Q: What does r²SCAN give for Sc4AgAu2Ga (space group R-3m)?
A: The electrons per atom (filled shells, Ga 4s) is 1.3, the band centre from the Fermi level (filled shells, Ga 4s) is -6.56 eV, the electrons per atom (filled shells, Ga 4p) is 2.9 and the band centre from the Fermi level (filled shells, Ga 4p) is -2.37 eV.

Q: What does r²SCAN give for Li3Pm2ErS6 (space group C2/m)?
A: The electrons per atom (filled shells, Pm 5d) is 1.8, the electrons per atom (filled shells, Er 5d) is 1.8, the electrons per atom (filled shells, S 3p) is 4.9 and the band centre from the valence band top (filled shells, S 3p) is -1.71 eV.

Q: What does r²SCAN give for K2MoO3(SeO3) (space group P2_1/c)?
A: The hole mass (at 15° from c) is 4.2 m_e, the hole mass (along b) is 12 m_e and the hole mass (at 15° from the normal to the bc plane) is 19 m_e.

Task: estimate the r2SCAN+rVV10 result for Bi2In3S7 (space group Cmc2_1).
Answer: elastic constant (C11) 81.4 GPa, elastic constant (C12) 41.2 GPa, elastic constant (C13) 54.5 GPa, elastic constant (C22) 75.5 GPa, elastic constant (C23) 54.5 GPa and elastic constant (C33) 94.8 GPa

Task: estimate the r2SCAN+rVV10 result for SrCaAu2Bi2 (space group P-3m1).
Answer: mean Bader charge (Sr) 1.43 e, mean Bader charge (Ca) 1.46 e, mean Bader charge (Au) -0.92 e and mean Bader charge (Bi) -0.53 e

Task: estimate the r²SCAN result for Ag3Bi3TiS8 (space group R-3m).
Answer: field gradient Vzz (Ti) 0.18 ×10²¹ V/m², field gradient's asymmetry (Ti) 0.00, quadrupole coupling size (Ti) 1.08 MHz and highest NQR line (Ti) 0.231 MHz

Task: estimate the r²SCAN result for Ca2PtCu2 (space group Immm).
Answer: quadrupole coupling size (Cu) 39.3 MHz and highest NQR line (Cu) 19.8 MHz

Task: estimate the r²SCAN result for CaSc3Cu8 (space group P3m1).
Answer: mean Bader charge (Ca) 1.26 e, mean Bader charge (Sc) 1.48 e and mean Bader charge (Cu) -0.71 e

Q: What does r2SCAN+rVV10 give for Y5Sb4S (space group I4/m)?
A: The mean interband ε2 from 800 to 2500 nm is 3.6.

Task: estimate the r²SCAN result for Ti3Zn2Al4 (space group C2/m).
Answer: volume 15.5 Å³/atom

Q: What does r²SCAN give for MoRhP2 (space group P63/mmc)?
A: The electrons per atom (filled shells, Mo 4d) is 5.4, the band centre from the Fermi level (filled shells, Mo 4d) is -3.38 eV, the electrons per atom (filled shells, Rh 4d) is 8.2, the band centre from the Fermi level (filled shells, Rh 4d) is -3.49 eV, the electrons per atom (filled shells, P 3p) is 3.4 and the band centre from the Fermi level (filled shells, P 3p) is -4.92 eV.

Task: estimate the r2SCAN+rVV10 result for SrAu2Te2 (space group P-3m1).
Answer: shear modulus 16.2 GPa, Young's modulus 43.2 GPa, Poisson ratio 0.33, density 8.32 g/cm³, hydrostatic bulk modulus 32.2 GPa and universal anisotropy index 3.6